Computed values

When Rb2BaCd2Se4 (C2/m, No. 12) is calculated with PBEsol, the mean Rb-site bond distance (CN = 14) is 3.913 Å.